At the r2SCAN+rVV10//rev-vdW-DF2 level, MoHCp adsorbed on Si-terminated tetragonal MoSi2(112) (remark: the same calculation in rev-vdW-DF2 missed its lab check) shows a formation energy referenced to solid Mo and gas-phase CH<sub>4</sub> and H<sub>2</sub> of 4.11 eV.